Crystal, Symmetry, Functional, V/N [Å3/atom]
Cr₂C, "Pbcn, No. 60", r2SCAN, 10.6